At the HSE06 on r2SCAN geometries level, a Zn atom (neighbours O at 1.99, 2.01, 2.08 and 2.08 Å; nearest metal Ga at 2.86 Å; 2.27 Å from the defect) at an O vacancy (charge +2; the missing O was bonded to 1 Ga and 2 Zn; nearest metals Zn at 2.3 Å, Zn at 3.0 Å, Ga at 3.4 Å, Zn at 3.5 Å and Ga at 3.6 Å) in InGaZnO<sub>4</sub> with an amorphous structure (remark: such values missed their lab check; a learned potential made the glass; includes a lasting rearrangement of the glass) shows a ⁶⁷Zn quadrupole coupling C_Q (eQV_zz/h) of -18.2 MHz and an EFG asymmetry parameter η of 0.51.